Computed values

At the HISS level, the α-quartz GeO₂ (10-11) surface (P3₁21) (6.9 Å film) shows an electron affinity of 5.23 eV.

At the GAM level, a neutral gallium vacancy (V_Ga) (4-fold site) in Ga₂YZn₂ (P4/nmm) (30-atom cell) shows a density of states within about 0.4 eV of the Fermi level of 0.338 states/eV per atom.

At the HSEsol level, W substituting for Ti in Ti2VAu (P42/mmc) (1 in 16) shows a density of states within about 0.4 eV of the Fermi level of 0.701 states/eV per atom.

At the DFT (r2SCAN) level, Al₂FeRu (Fm-3m) shows a density of states within about 0.2 eV of the Fermi level of 1.082 states/eV per atom, a mean Fermi velocity of 2.927 10⁵ m/s, a spin polarisation near the Fermi level of -81.70 % and a largest spin moment on one atom of 1.582 μB.